Computed values

compound  symmetry  case  functional  remark  result
α-aluminium oxide  -  Ta incorporated on the Al sublattice, charge +1, spin 1/2, about C1 symmetry, nucleus: O with 3 Al at 1.84 to 2.01 Å and 1 Ta at 1.99 Å, 1.99 Å from the atom with the most spin  DD-PBE0 on HSE06 geometries  -  Fermi contact hyperfine coupling a_iso of ¹⁷O -0.84 MHz; A_dip(¹⁷O) (A∥ = A_iso + 2A_dip) -7.85 MHz; e²qQ/h for ¹⁷O 1.73 MHz; spin-up minus spin-down electron count in the atom's Voronoi cell 0.068 electrons
(001)Si/Al2O3 structure  -  Al atom (bonded to 4 O at 1.77 to 1.87 Å and 1 P at 2.64 Å; bonded to the added P; 1.5 Å into the amorphous Al2O3 from the interface) at a Si dangling bond (backed by two Si and one O) with P in place of the Si (charge -2; 0.5 Å into the Si from the interface) in a stack  HSE06 ΔSCF  atoms' shifts narrowly missed their lab check; one small model of the interface; includes a wider rearrangement of the stack; the defect has rebonded away from its first site; the frozen core made Al's shifts 12% off in test molecules  Al 2p CLS vs. the same atom with the defect absent -1.23 eV
GaAs (gallium monoarsenide)  -  Pt incorporated on the Ga sublattice, charge -2, spin 1/2, about Cs symmetry, nucleus: As with 1 Pt at 2.42 Å and 3 Ga at 2.43 to 2.44 Å, 2.42 Å from the atom with the most spin  HSE06  the isotropic part lacks core polarization; in a test radical the isotropic part was over 25% off the all-electron value  ⁷⁵As principal hyperfine coupling constant of smallest magnitude 411 MHz; intermediate-magnitude principal value of the ⁷⁵As hyperfine tensor 413 MHz; ⁷⁵As principal hyperfine coupling constant of largest magnitude 547 MHz
regular bond between two germanium atoms near the Ge(001)/GeO2 interface  -  1.1 Å into the Ge from interface 1, at a site bonded to 3 Ge + 1 O  HSE06  one site in one model  shortest distance across the site, Ge-Ge (charge state 0) 2.51 Å
rock-salt ZnO co-doped with 25 at.% Li and 25 at.% In (cation basis)  -  zero stress, one Zn24Li12In12O48 special quasirandom structure (SQS)  r2SCAN+rVV10  -  volume per cation site 20.33 Å^3
reactant complex of the gas-phase protolysis Rh(EtCp)(cod) + HCl → Rh(cod)Cl + EtCpH  -  singlet; EtCpH: 1-ethylcyclopentadiene, cod: 1,5-cyclooctadiene  ωB97X-D3(BJ)  -  S − S(separated reactants) at 298 K and 1 bar -137.5 J/(mol K); sum of Hirshfeld charges on the atoms of the first reactant 0.04 e
MoO2I2(a) → MoO2I(a) + I(a) on the Mo(111) facet  -  -  r2SCAN+rVV10//rev-vdW-DF2  this method puts whole depositions too far uphill; a bond is so stretched that an adsorbate may be little more than its pieces; a pose with a barely broken bond is lower  reaction energy relative to isolated adsorbed species, without coadsorbate interactions -0.19 eV
RhAl (rhodium aluminide)  Pm-3m, cubic  diffusion of interstitial He, helium pressure of 1 bar, dilute limit assumed, ignoring compound formation  PBEsol + harmonic transition-state theory on rescaled r2SCAN geometries and vibrations  not checked against measurements  log₁₀ of the permeability Φ (atoms m⁻¹ s⁻¹) at 100 °C -61.4; log₁₀ of the permeability Φ (atoms m⁻¹ s⁻¹) at 400 °C -26.3; log₁₀ of the permeability Φ (atoms m⁻¹ s⁻¹) at 800 °C -10.1
first transition state in the aqueous cleavage of the Ge-F bond of Ge(OH)3-F by F⁻  -  3 further explicit waters, etchant at 1 mol/L, associative path; at this point: Ge-F forms  ωB97M-V/SMD//B3LYP-D4  -  Wiberg bond index (WBI) for the Ge-F bond to the departing group 0.58; IAO charge on the central Ge atom 1.81 e; charge of the departing F atom in the intrinsic atomic orbital basis -0.60 e; Wiberg index of the developing Ge···F bond 0.10
aqueous conversion of [Hf(C3H4O3)(H2O)6]²⁺ (dodecahedral, singlet, ligand bound by 1 alcohol O and 1 carboxyl O) to [Hf(C3H5O3)(OH)(H2O)4]²⁺ (pentagonal bipyramidal, singlet, ligand bound by 1 alcohol OH and 1 carboxyl O, protonated at coordinated alcohol O)  -  balanced by liquid water; ligand, in any protonation state: L-lactate  LC-ωPBE-D3(BJ)/SMD//B3LYP-D4 with no outer waters  not checked against measurements  ΔG° at 25 °C -11.8 kJ/mol
reactant complex of the gas-phase protolysis MoH2(EtCp)2 + HCOOH → MoH2(EtCp)(HCOO) + EtCpH  -  singlet; EtCpH: 1-ethylcyclopentadiene  r2SCAN-D4//ωB97X-D3(BJ)  not checked against measurements  relative enthalpy ΔH at 298 K (isolated reactants taken as zero) -41.5 kJ/mol
single bismuth adatom at an A-type step, with its square microfacet, on Ir(111)  -  -  transition-state theory on r2SCAN+rVV10  this method missed its lab check on barriers  edge-diffusion jump rate per path along the base of the step at 25 °C 140 s⁻¹; edge-diffusion jump rate per path along the base of the step at 100 °C 15000 s⁻¹; edge-diffusion jump rate per path along the base of the step at 250 °C 3.3e+06 s⁻¹; edge-diffusion jump rate per path along the base of the step at 400 °C 6.4e+07 s⁻¹
rutile TiO2  P42/mnm  Cr on Ti's site, charge 0, spin 1, about C2 symmetry, nucleus: Ti with 6 O at 1.92 to 2.05 Å, 3.52 Å from the atom with the most spin, mean of 4 alike  r2SCAN on HSE06 geometries  -  spin-up minus spin-down electron count in the atom's Voronoi cell 0.012 electrons
bare MgO(100)  -  gain peak (mostly the C-H stretch of CH3 bonded to N; the 2nd highest in wavenumber of 3 such) in the infrared difference spectrum (after less before, reacting groups only, field normal to the surface, 20 cm-1 line width) of the step SiMe3(NMe2) → SiMe3* + NMe2*, 1.4 nm² cell  r2SCAN+rVV10  such values missed their lab check in r2SCAN+rVV10; the product may have lower forms  harmonic frequency 2861 1/cm
(0001) face of β-Si3N4 carrying 6.0 Si–H and 6.0 NH per nm²  -  etch step (*N)2(*NH)SiH + HF(g) + H2O(g) → (*N)(*NH)SiHF + *NH + H2O(g) (HF breaking the Si-N back bond (to *N), with H2O as the proton's relay), 1.50 nm² surface cell  HSE06-D3(BJ)//r2SCAN+rVV10 with a CCSD(T) cluster correction  r2SCAN+rVV10 missed its lab check on barriers  intrinsic activation barrier (referenced to the adsorbed reactants) 1.02 eV; barrier height relative to the separated reactants 0.17 eV; reverse barrier from the adsorbed products 0.38 eV
parallel-plate capacitor of wurtzite-type ZnO(0001) with both Ag(111) plates grounded  -  8 cation planes thick, fcc Ag strained to fit the film, abrupt single-domain model, at the interface that the polarization points away from  r2SCAN+rVV10  not checked against measurements  interfacial separation (outermost film cations to first electrode plane) 2.78 angstrom; out-of-plane buckling of the electrode's atomic layer adjacent to the film 0.08 angstrom; electrode Bader charge (half nearest the interface) 2.94 e/nm²; ⟨q_Bader⟩ of the film's outermost O atoms -1.21 e; maximum height of the film's O atoms above its outermost cation plane 0.65 angstrom
niobium (110) surface, bare before adsorption, with 6.5 × 10¹⁴ I atoms/cm² adsorbed  -  reaction I(g) → I(surface), 0.92 nm² surface cell  r2SCAN+rVV10  this method missed its lab check  average reaction energy from zero to this coverage -3.98 eV
Cu (copper)  Fm-3m, cubic  complex of a H interstitial and a lattice vacancy  r2SCAN + defect scattering theory  -  specific residual resistivity (dilute limit) 2.99 μΩ cm per at.%
scandium-doped tetragonal ZrO2 (space group P42/nmc) with Sc on 12.5% of its cation sites and compensating vacancies on 3.12% of its O sites  -  on a (001) polar-phase template at -2% epitaxial strain, in its own energetically favored orientation, one Zr28Sc4O62 quasirandom configuration  r2SCAN+rVV10  -  average Born effective charge of Sc 3.97 e; average Born effective charge of Zr 5.40 e; average Born effective charge of O -2.70 e
cell of 16 TiO2 units in the α-PbO2 structure with 1 Ti exchanged for La and 1 O for Cl  -  fully optimized lattice, most stable atomic arrangement found  PBEsol  the same calculation in r2SCAN+rVV10 missed its lab check; the rutile cell can't hold a distortion that may lower it; the α-PbO2-type cell is partly reconstructed; these methods wrongly put other TiO2 phases below rutile; the α-PbO2-type cell's phonons weren't tested  energy difference ΔE relative to the rutile structure -30.7 meV per formula unit
monoclinic P21/c ZrO2 (001) film sandwiched between short-circuited Ir(110) electrodes  -  single-domain abrupt model, 8 cation planes, clamped to the polar phase's lattice, twofold axis a along the polar phase's long axis, fcc Ir strained to the film  LDA on r2SCAN+rVV10 geometries  the same calculation in HSE06 missed its lab check  electron barrier height averaged over both interfaces 1.12 eV; average p-type Schottky barrier height of the two interfaces 2.48 eV
O vacancy with added 2 H near the interface of amorphous Al2O3 on SnO(001)  -  in the SnO, 2.7 Å away from interface 1  r2SCAN+rVV10  one site in one model; not checked against measurements  energy required to remove 2 H as free atoms, with the charge staying at 0 4.59 eV
alpha-quartz GeO2  P3121  P on Ge's site, charge +1, C2 symmetry, local vibrational mode: the 5th highest of 9, in a phonon gap  r²SCAN  -  kinetic energy distribution (KED) fraction for the P atom in the defect 0.27; fractional contribution to the mode's kinetic energy from the largest contributor of 4 oxygen atoms 1.54 Å from the defect's phosphorus 0.20; fractional contribution to the mode's kinetic energy from the 2nd largest contributor of 4 oxygen atoms 1.54 Å from the defect's phosphorus 0.19; fraction of the mode's kinetic energy on an O atom 1.54 Å from the defect's P (3rd largest fraction among 4 such atoms) 0.13; 4th largest fractional contribution to the kinetic energy of the mode among the 4 oxygen atoms 1.54 Å from the defect's phosphorus atom 0.09; mode KE fraction on one nearby Ge 0.02
zircon-type hafnium(IV) silicate  -  Ti incorporated on the Hf sublattice, charge +1, spin 1/2, about C1 symmetry, nucleus: O with 1 Si at 1.67 Å and 1 Hf at 2.13 Å, with the most spin  HSE06  -  oxygen-17 hyperfine interaction tensor eigenvalue closest to zero 53.6 MHz; intermediate-magnitude principal value of the ¹⁷O hyperfine tensor 54.5 MHz; ¹⁷O A-tensor eigenvalue of largest magnitude -262 MHz; core contribution to the ¹⁷O Fermi contact term 88.7 MHz